According to PBEsol, the Li interstitial (Liᵢ) in carbon (Fd-3m) (q = +1) (remark: from a small supercell, whose images affect the defect strongly) has an on-site IFC of Li (isotropic) of 28.8 eV/Å². At the PBEsol level, a Li substitutional on In (LiIn) in indium(III) arsenide (q = -2) (remark: the host's gap nearly or wholly closes in this functional) shows an on-site IFC of Li (isotropic) of 3.5 eV/Å².